Calculated properties

[DD-RSH-CAM] ordered Hf0.5Zr0.5O2 (Cmmm, no. 65), Fe_{Zr} (remark: this charge state isn't settled): shortest Fe–O separation, defect charge -4 = 2.12 Å, displacement of Fe from the lattice site in charge state -4 = 0.00 Å
[HSE06] monoclinic HfO2, Fe_{i}: shortest Fe–O separation, defect charge +4 = 1.77 Å, shortest Fe–O separation, defect charge +3 = 1.81 Å, shortest Fe–O separation, defect charge +2 = 1.94 Å, shortest Fe–O separation, defect charge +1 = 2.00 Å, shortest Fe–O separation, defect charge 0 = 1.97 Å, shortest Fe–O separation, defect charge -1 = 1.94 Å